formula  space group  system  functional  result
CoGaHfNi (1 1 0)  F4̄3m, No. 216  4.2 Å slab  DFT-PBEsol  net magnetization 0.0 μ_B/atom
CeLi₂N₂  P3̄m1, No. 164  oxygen substitutional on nitrogen, site fraction 1/12  DFT-PBEsol  total magnetic moment per cell 1 Bohr magnetons; largest local spin magnetic moment μ_spin 0.272 Bohr magnetons
Pb₂SSe₂Sn  I4/mmm, No. 139  -  MACE-MPA-0 (machine-learned potential)  V/N 29 Å^3/atom
Mg3V2O8  Cmce  Bi substituting for Mg (site 2 of 2), 1 in 6  DFT-PBEsol  substitution energy 5.5 eV